Computed values

r²SCAN gives an ordered alloy with Pb on 1 of 16 W sites in W in Im-3m (neutral W15Pb cell of symmetry Pm-3m, in tension along [100], other stresses relaxed) a true stress at 15% elongation of 22.7 GPa, a true stress at 17.5% elongation of 23.1 GPa, a true stress at 18.8% elongation of 22.9 GPa and a true stress at 20% elongation of 21.4 GPa.
GGA-PBEsol gives an ordered alloy with palladium at a site fraction x = 1/16 on the copper sublattice of Cu in No. 225 (Cu$_{15}$Pd (neutral, Im-3m), loaded in tension along [110] with the transverse and shear stresses relaxed) a true stress at 1% elongation of 1.49 GPa, a true stress at 2.5% elongation of 3.26 GPa, a true stress at 5% elongation of 5.02 GPa, a true stress at 6.2% elongation of 5.42 GPa, a true stress at 7.5% elongation of 5.57 GPa and a true stress at 8.8% elongation of 5.43 GPa.
RPBE gives an ordered alloy with lanthanum at a site fraction x = 1/16 on the molybdenum sublattice of Mo in No. 229 (neutral Mo$_{15}$La supercell, space group Pm-3m, uniaxial tension along [100], transverse stresses relaxed) a true stress at 11.2% elongation of 19.8 GPa and a true stress at 12.5% elongation of 19.2 GPa.
r²SCAN gives RuSi in No. 221 (uniaxial strain ε$_{zz}$, z ⊥ (111), ε$_{xx}$ = ε$_{yy}$ = ε$_{xy}$ = 0) (remark: past the first instability in r2SCAN) a true stress at 45% elongation of 33.6 GPa, a true stress at 48% elongation of 33.6 GPa, a true stress at 51% elongation of 33.7 GPa, a true stress at 54% elongation of 33.7 GPa, a true stress at 57% elongation of 33.7 GPa and a true stress at 60% elongation of 33.7 GPa.